Simulation summary

When gaseous Ga(O2CH)2 (name: bis(formato)gallium) is calculated with ωB97X-D3(BJ), the minimum center–ligand bond length r(Ga–O) is 1.995 Å, the max. central atom-ligand distance d(Ga-O) is 2.141 Å, the smallest oxygen–gallium–oxygen angle is 64 degrees and the maximum O-Ga-O angle is 146 degrees. We ran ωB97X-D3(BJ) on gaseous Ga(OAc)2⁻ (singlet, rearranged, anion of: bis(acetato)gallium) and found that its minimum interatomic separation between Ga and O is 1.982 Å. When gaseous GaO(OH)⁺ (doublet, cation of: hydroxooxogallium) is calculated with ωB97X-D3(BJ), the minimum center–ligand bond length r(Ga–O) is 1.694 Å, the max. central atom-ligand distance d(Ga-O) is 1.749 Å and the angle between two Ga–O bonds is 174 degrees. We ran r2SCAN on Ga2O3 in C2/m (beta gallium oxide type, a longest, b shortest, beta = 104 deg, shear loading on (100) parallel to [001], all other strains free to relax) and found that its smallest gallium–oxygen separation at maximum stress between atoms that were neighbours at zero strain is 1.84 Å and its d_max(Ga–O) at peak stress over pairs that are neighbors at zero strain is 2.21 Å. When gaseous Ga(OAc)3⁻ (doublet, rearranged, anion of: tris(acetato)gallium) is calculated with ωB97X-D3(BJ), the minimum interatomic separation between Ga and O is 1.926 Å. We ran ωB97X-D3(BJ) on gaseous GaO(OH) (name: hydroxooxogallium) and found that its minimum center–ligand bond length r(Ga–O) is 1.642 Å, its max. central atom-ligand distance d(Ga-O) is 1.746 Å and its angle between two Ga–O bonds is 177 degrees. We ran ωB97X-D3(BJ) on gaseous Ga(acac)2⁻ (singlet, rearranged, anion of: bis(acetylacetonato)gallium) and found that its minimum interatomic separation between Ga and O is 2.067 Å.